Calculated properties

formula; space group; case; method; formation energy E_f of the defect with charge 0 for a Fermi level at the top of the valence band [eV]; formation energy E_f of the defect with charge -1 for a Fermi level at the top of the valence band [eV]
AgInTeSe; Cc; Mg on In's site, in the growth that favours it most; r2SCAN+rVV10 with HSE06 band edges; 1.21; 1.26